First-principles data

1. cleavage of the Si–O bond in Si(CH₃)₃-OSiH₃, a molecular model of low-k organosilicate glass, by the OH⁻ ion in water, with 3 extra explicit water molecules and 1 M etchant, via an associative route: r2SCAN-D4/SMD//B3LYP-D4 (remark: this method missed its lab check) ΔG of the reactant complex vs. separated reactants (25 °C) 33.7 kJ/mol, activation free energy from the separated reactants to the first transition state (Si–O bond formation) at 25 °C 70.6 kJ/mol, Gibbs free energy of the intermediate (adduct) relative to the separated reactants at 25 °C 67.7 kJ/mol, G_rel(TS2) at 25 °C (Si–O bond rupture, isolated reactants = 0) 69.9 kJ/mol, free energy of the product complex with respect to the isolated reactants at 25 °C -2.9 kJ/mol
2. molybdenum mononitride (Pnma, orthorhombic), Co_N defect: PBEsol on r2SCAN geometries (remark: not checked against measurements; the perfect host can distort, which makes this less sure) solution energy of Co relative to bulk Co and N₂ 4.29 eV
3. C15b Laves phase MgCu₄Sn, r2SCAN lattice parameters and atomic positions: HSE06 + Boltzmann transport with a constant mean free path (remark: not checked against measurements) three-axis-averaged transverse orbital Δρ/ρ(0) at Bℓ = 100 T nm (ℓ the mean free path) 1.3 %, three-axis-averaged transverse orbital Δρ/ρ(0) at Bℓ = 1000 T nm (ℓ the mean free path) 63 %, longitudinal Lorentz-force magnetoresistance Δρ/ρ0 (three-axis mean, B × mean free path = 100 T nm) 0.43 %, longitudinal Lorentz-force magnetoresistance Δρ/ρ0 (three-axis mean, B × mean free path = 1000 T nm) 11 %
4. the gas-phase reaction NbBr5 + H2O → NbBr4(OH) + HBr: PBE0-D3(BJ) magnitude of the imaginary frequency at the transition state 490 1/cm, transition-state O-H bond length (bond being broken) 1.440 angstrom, transition-state Nb-Br bond length (bond being broken) 3.052 angstrom, r‡(Br···H), forming 1.547 angstrom, r‡(Nb···O), forming 2.012 angstrom
5. Ge(OEt)4 adsorbed on bare Cu(111), coverage 0.67 per nm², intact: r2SCAN+rVV10 (remark: at best metastable, as a reacted form is lower in r2SCAN+rVV10) net QTAIM charge of the adsorbate -0.09 e, work function change upon adsorption -0.88 eV
6. amorphous InGaZnO4, O atom (neighbours In at 2.09 Å (which has 5 O), In at 2.10 Å (5 O), In at 2.14 Å (5 O); 2.63 Å from the defect) at an O vacancy (charge +2; the missing O was bonded to 2 In and 2 Zn; nearest metals Zn at 2.2 Å, In at 2.4 Å, In at 2.4 Å, Ga at 3.0 Å and Zn at 3.5 Å), 1 eV broadening, energy scale calibrated to ZnO's measured peak: r2SCAN with half a core hole (remark: not checked against measurements; a learned potential made the glass; includes a lasting rearrangement of the glass) O K-edge XAS peak cross-section (1st of 3 peaks) 0.98 Mb, O K-edge XAS intensity at the top of peak 2 of 3 (as a cross section) 0.72 Mb, O K-edge absorption cross section at the 3rd of 3 peaks 0.73 Mb
7. elementary step CHCC* + * → CHC* + C* on Mo(111): rev-vdW-DF2 (remark: this method missed its lab check) transition-state energy relative to the adsorbed reactant 1.13 eV
8. 4H-silicon carbide (P6₃mc, hexagonal), Cl_C defect, 4H polytype, charge +2, spin 1/2, on the hexagonal site of C, about Cs symmetry, nucleus: Cl with 4 Si at 2.26 to 2.50 Å, part of the defect, 2.5 Å from the atom with the most spin: PBEsol on HSE06 geometries CQ(³⁵Cl) 12.3 MHz, atomic spin population (Voronoi partitioning) 0.021 electrons
9. Sc(acac)3 adsorbed on Sc/Si-terminated ScSi(010) (axes c < a < b), acac: acetylacetonate: rev-vdW-DF2 (remark: the program warned about an electronic state) shortest adsorbate-to-substrate Sc–Si bond distance 2.83 angstrom, minimum Sc(ads)-Sc(surf) bond distance 3.31 angstrom, shortest adsorbate-to-substrate O–Sc bond distance 2.01 angstrom, shortest adsorbate-to-substrate C–Sc bond distance 2.37 angstrom, maximum C-C bond length within the adsorbate 1.53 angstrom, maximum Sc–O bond distance in the adsorbate 2.27 angstrom
10. solid Ru(C5F5)(C5H5) (C5F5 has SMILES Fc1c(F)c(F)[c-](F)c1F), molecular crystal, space group P21/m, 2 formula units per primitive cell, hypothetical packing copied from the Fe analogue: rev-vdW-DF2 mean distance between bonded ruthenium and carbon atoms 2.175 angstrom, shortest intermolecular C···C distance 3.29 angstrom, shortest intermolecular d(F···H) 2.52 angstrom, shortest intermolecular d(F···C) 3.11 angstrom, shortest intermolecular d(Ru···F) 3.93 angstrom
11. gas-phase dissociative electron attachment e⁻ + InCpCl2 → InCl2 + Cp⁻: ωB97M-V//ωB97X-D3(BJ) (remark: not checked against measurements) thermochemical onset at 0 K 0.41 eV
12. CaF2 (Fm-3m), fluorite-type structure, in shear on (111) along [11-2], other stresses relaxed: DFT (r2SCAN) (remark: past the first instability in r2SCAN) shear-induced dilatation at 17.5% shear strain 1.4 %, shear-induced dilatation at 21% shear strain 2.3 %, shear-induced dilatation at 24.5% shear strain 3.6 %, shear-induced dilatation at 25.4% shear strain 4.1 %, shear-induced dilatation at 26.2% shear strain 4.6 %, shear-induced dilatation at 27.1% shear strain 5.1 %